Rb₃TaPo₂S₂ (space group Fmm2, no. 42) | r2SCAN+rVV10 | calculated least direct gap: 1.79 eV | calculated band gap with spin-orbit coupling: 1.44 eV
Sr₂TiRuO₆ (space group P4/mmm, no. 123) | r2SCAN | resistivity times mean free path along worst axis: 588 ×10⁻¹⁶ Ω m² | spin polarisation of current: -100 %
ScHfPd₂Al₄ (space group Amm2, no. 38) | r2SCAN | nearest neighbours (Pd–Al): 2.50 Å | nearest neighbours (Sc–Pd): 2.73 Å | nearest neighbours (Hf–Pd): 2.74 Å
Pd₆AgAl (space group P4/mmm, no. 123) | r2SCAN | states at the Fermi level: 0.93 per eV per atom